Formula; Symmetry; Case; experiment; Theory; Result
Ba2AuO2Br; R-3m; -; -; MACE-MPA-0 (machine-learned potential); "C44 10.38 GPa; Voigt-Reuss-Hill Poisson ratio ν_VRH 0.355; polycrystalline P-wave velocity 3.009 km s⁻¹; vt (polycrystal) 1.428 km s⁻¹; Debye temperature ΘD from the average sound velocity 156.7 K"
NiO; R-3m; -2.25% uniaxial strain along [11-20]; unstrained NiO (NaCl type, rhombohedrally distorted, R-3m): ordered moment 1.8 μB (for Ni); WC+U; maximum spin magnetic moment on a single atom 1.727 μB